[RPBE on r²SCAN+rVV10 geometries] free-standing monolayer h-BN with a four-atom hole (one N and its three neighbours) whose 6 rim atoms are O-substituted, plus one adsorbed Rh atom (remark: not checked against measurements): energy barrier for passing through the monolayer from the landing site = 0.64 eV
[rev-vdW-DF2 on r²SCAN+rVV10 geometries] single In atom on a freestanding h-BN sheet, one layer thick, with one N atom removed (remark: not checked against measurements): energy barrier for penetration through the sheet from above, measured from the landing site = 5.27 eV, bottom-to-top penetration barrier (Eb) from the as-landed adsorbed state = 5.27 eV
[r²SCAN+rVV10] single Sb atom on freestanding pristine monolayer InSe (remark: not checked against measurements; assumes that the spin changes freely): energy barrier for passing through the monolayer from the landing site = 1.19 eV
[r²SCAN+rVV10] one K atom on free-standing monolayer 1H-MoS2 with a 21.8° tilt boundary of pentagons and heptagons, with Mo-Mo bonds (remark: not checked against measurements): energy barrier for passing through the monolayer from the landing site = 7.75 eV